Calculated properties

SevenNet-0 (machine-learned potential) gives NaTaF₆ (P4₂/mcm, no. 132) a second-order elastic constant C11 of 45.73 GPa, a second-order elastic constant C12 of 15.33 GPa, a second-order elastic constant C13 of 13.78 GPa, a second-order elastic constant C33 of 39.25 GPa and a second-order elastic constant C44 of -0.56 GPa.
DFT (PBEsol) predicts that KSrCO₃F (P-6m2, no. 187) (-1% biaxial strain in the (0001) plane) has a strain energy of 1.596 meV/atom and an average in-plane stress (tensile positive) of -1.292 GPa.
r2SCAN meta-GGA predicts that MgZrTeO₆ (P312, no. 149) has a lowest optical-branch frequency at the BZ center (negative for an imaginary mode) of 47.65 cm⁻¹.
PET-OMat-S (machine-learned potential) predicts that La₂PdTe (R-3m, no. 166) (remark: without LO-TO splitting) has a top zone-centre optical mode of 123 cm⁻¹.
SCAN predicts that LaHfAs (P4/nmm, no. 129) has a N(E) within ~0.2 eV of EF of 0.683 states/eV per atom.
HSE06 hybrid DFT gives BaSiO₃ (Pm-3m, no. 221) (on the lattice of SrSiO3) a calculated energy gap of 4.7 eV.
DFT-LDA predicts that Ba2STe (R-3m) has a cell volume per atom of 36 Å³/atom.
r2SCAN meta-GGA predicts that CaPdBr₅ (C2/c, no. 15) has a formation enthalpy of -1.3 eV per atom.
r2SCAN meta-GGA predicts that Cu₂ZnSnSe₂S₂ (P-42₁m, no. 113) (2 + 2 superlattice) has a cell volume per atom of 21 Å³/atom.
DFT-LDA predicts that Pd₂CuZn₅ (I4/mmm, no. 139) has a cell volume per atom of 13 Å³/atom.
r2SCAN meta-GGA predicts that KIrS₂ (P3m1, no. 156) has a CBM effective mass of 0.41 mₑ.
PBEsol+SOC predicts that NbSTe (P3m1) has a N(E) within ~0.2 eV of EF of 0.801 states/eV per atom.
r2SCAN meta-GGA gives AgIn2NiBiSb (C2) (at 4 GPa) a N(E) within ~0.2 eV of EF of 0.438 states/eV per atom.
DFT (PBEsol) predicts that Sc₃YAl₈ (P3m1, no. 156) has a formation enthalpy of -0.5 eV per atom.
v2-sregTM gives Ta₂WMoC₂ (Pm, no. 6) a N(E) within ~0.2 eV of EF of 0.420 states/eV per atom.
r2SCAN meta-GGA predicts that Ta2PtPd (Cmmm) (+1% biaxial strain in the (001) plane) has a lowest optical-branch frequency at the BZ center (negative for an imaginary mode) of 59.00 cm⁻¹.